Calculated properties

Crystal, Space group, Functional, Calculated energy gap [eV]
YIrPb, P-62m, r²SCAN, 0.00
Sr2CaBr6, "R-3, #148", DD-r2SCANH with spin-orbit coupling, 7.14